Computed values

compound, case, theory, remark, desorption energy of the etch product [eV]
α-AlF3(01-12) at its fivefold-coordinated site, "reaction Al(NH2)2* + F* → Al vacancy + AlF(NH2)2(g) at a top Al atom (originally bonded to 5 F), 1.92 nm² cell", ωB97M-V//r2SCAN+rVV10, not checked against measurements, 5.91
(10-14) MnCl2, "reaction Mn(PMe3)2* + 2 Cl* → Mn vacancy + MnCl2(PMe3)2(g) at a top Mn atom (originally bonded to 5 Cl), 1.58 nm² cell", r2SCAN+rVV10, not checked against measurements; a state may be metastable, 2.43
(01-12) InF3, "reaction In(C2H5)* + 2 F* → In vacancy + InF2(C2H5)(g) at a top In atom (originally bonded to 6 F), 1.17 nm² cell", r2SCAN+rVV10, not checked against measurements; a state may be metastable, 4.00
(10-14) NiCl2, "reaction Ni(THF)* + 2 Cl* → Ni vacancy + NiCl2(THF)(g) at a top Ni atom (originally bonded to 5 Cl), 1.44 nm² cell", HSE06-D3(BJ)//r2SCAN+rVV10, not checked against measurements, 3.29
(0001) LaF3, "reaction La(C2H5)2* + F* → La vacancy + LaF(C2H5)2(g) at a top La atom (originally bonded to 9 F), 1.33 nm² cell", r2SCAN+rVV10, not checked against measurements; a state may be metastable, 5.77
(001) CuCl2, "reaction Cu(acac)2* → Cu vacancy + Cu(acac)2(g) at a top Cu atom (originally bonded to 4 Cl), 1.67 nm² cell", HSE06-D3(BJ)//r2SCAN+rVV10, "not checked against measurements; a lower magnetic state may exist; a state is an ion pair, not a neutral adsorbed molecule; a state may be metastable; an electron also moves, which the equation doesn't show; its electronic state is in doubt", 0.69
(10-14) CoCl2, "reaction Co(OCH3)2* → Co vacancy + Co(OCH3)2(g) at a top Co atom (originally bonded to 5 Cl), 1.49 nm² cell", RPBE//r2SCAN+rVV10, not checked against measurements, 1.14
Cu(111) carrying one adatom, "reaction CuCl(PF3)* → CuCl(PF3)(g) at the added Cu atom (originally bonded to 3 Cu), 1.37 nm² cell", RPBE//r2SCAN+rVV10, not checked against measurements, 0.50
(10-14) MgCl2, "reaction Mg(OH)* + Cl* → Mg vacancy + MgCl(OH)(g) at a top Mg atom (originally bonded to 5 Cl), 1.56 nm² cell", HSE06-D3(BJ)//r2SCAN+rVV10, not checked against measurements, 4.26
fluorinated α-Al2O3(0001) with 15.3×10¹⁴ F/cm², "reaction Al(hfac)* + 2 F* → Al vacancy + AlF2(hfac)(g) at a top Al atom (originally bonded to 3 O and 3 F), 1.37 nm² cell", ωB97M-V//r2SCAN+rVV10, not checked against measurements; a state may be metastable, 2.35
amorphous HfO2 with 6.7 F per nm², "reaction Hf(TMEDA)* + 4 F* → Hf vacancy + HfF4(TMEDA)(g) (TMEDA = tetramethylethylenediamine) at a top Hf atom (originally bonded to 5 F and 1 O), 1.19 nm² cell", r2SCAN+rVV10, "not checked against measurements; a state may be metastable; one patch of a glass that a learned potential made; the surface is metastable, as it has a lower form", 4.32
fluorinated m-ZrO2(-111) with 18.0 F/nm², "reaction ZrH4* → Zr vacancy + ZrH4(g) at a top Zr atom (originally bonded to already come out onto the surface, 6.4 Å from its site, and has 6 F), in a rebuilt form of the surface, 1.33 nm² cell", ωB97M-V//r2SCAN+rVV10, "not checked against measurements; includes a rearrangement of the surface; the surface has many rebuilt forms, and lower ones may exist; the surface is metastable, as it has a lower form", 4.10